## gaseous SiCl3(hmds), name: (bis(trimethylsilyl)amino)trichlorosilane
ωB97M-V without VV10//ωB97X-D3(BJ) results
remark: not checked against measurements
mean static electronic polarisability: 27.9 Å3

## gaseous BMe2(hfac), name: (hexafluoroacetylacetonato)dimethylborane
ωB97M-V without VV10//ωB97X-D3(BJ) results
remark: not checked against measurements
mean static electronic polarisability: 16.7 Å3

## gaseous WCl5(NMe3), name: pentachloro(trimethylamine)tungsten
ωB97M-V without VV10//ωB97X-D3(BJ) results
remark: not checked against measurements
mean static electronic polarisability: 24.7 Å3

## gaseous In(OH)(Me-amd)2, name: bis(N,N'-dimethylacetamidinato)(hydroxo)indium
ωB97M-V without VV10//ωB97X-D3(BJ) results
remark: not checked against measurements
mean static electronic polarisability: 25.2 Å3

## gaseous MgPh2, name: diphenylmagnesium
ωB97M-V without VV10//ωB97X-D3(BJ) results
remark: not checked against measurements
mean static electronic polarisability: 25.1 Å3

## gaseous Nb(SiMe3)F4, name: tetrafluoro(trimethylsilyl)niobium
ωB97M-V without VV10//ωB97X-D3(BJ) results
remark: not checked against measurements
mean static electronic polarisability: 16.4 Å3

## gaseous NbHEt4, name: tetraethylhydridoniobium
ωB97M-V without VV10//ωB97X-D3(BJ) results
remark: not checked against measurements
mean static electronic polarisability: 22.7 Å3